DFT results

Q: What does DFT-PBEsol give for a (1 1 0)-oriented orthorhombic Fe2 Ni1 Pt1 surface in Pmmm, No. 47 (6.3 Å thick)?
A: The mean density of states in a window of roughly ±0.2 eV centred on EF is 0.855 states/eV per atom, the DOS spin polarization near EF is -68.18 % and the largest on-site spin moment is 2.884 μB.

Q: What does DFT-PBE give for Fe2SeTe in P-6m2?
A: The mean density of states in a window of roughly ±0.2 eV centred on EF is 1.095 states/eV per atom, the DOS spin polarization near EF is -42.54 % and the largest on-site spin moment is 2.236 μB.

Task: estimate the DFT (r2SCAN) result for a (0 1 0)-oriented monoclinic Ge1 Pd1 Pt1 Si1 surface in P2₁/m, No. 11 (7.2 Å thick).
Answer: mean density of states in a window of roughly ±0.2 eV centred on EF 0.414 states/eV per atom

Task: estimate the DFT-PBE result for orthorhombic Pd1 Sn4 in Ccce, No. 68.
Answer: mean density of states in a window of roughly ±0.2 eV centred on EF 0.330 states/eV per atom

Task: estimate the DFT-PBEsol result for a (0 1 0)-oriented orthorhombic B4 Re1 Th1 surface in Cmmm, No. 65 (4.8 Å thick).
Answer: mean density of states in a window of roughly ±0.2 eV centred on EF 0.783 states/eV per atom

Task: estimate the DFT-PBEsol result for a (112̄0)-oriented hexagonal La1 Sr1 surface in P6̄m2, No. 187 (5.8 Å thick).
Answer: mean density of states in a window of roughly ±0.2 eV centred on EF 1.152 states/eV per atom

Task: estimate the DFT-PBE result for a (0 0 1)-oriented orthorhombic Cu2 Ni1 Sn1 surface in Cmcm, No. 63 (8.6 Å thick).
Answer: mean density of states in a window of roughly ±0.2 eV centred on EF 0.500 states/eV per atom

Q: What does DFT (LDA) give for a 2D sheet of monoclinic S4 Sn1 V1 in P2/m, No. 10 (1-layer-thick film)?
A: The mean density of states in a window of roughly ±0.2 eV centred on EF is 0.471 states/eV per atom, the DOS spin polarization near EF is 44.84 % and the largest on-site spin moment is 0.661 μB.